DFT results

We ran PBEsol on Rb2NaInH6 (space group Fm-3m) and found that its calculated band gap is 1.04 eV.

When TiO₂-B is calculated with HSE06, the calculated band gap is 4.45 eV. Experiment gives TiO2 (C2/m) a band gap of 3.0 eV (TiO2 (B), n-type).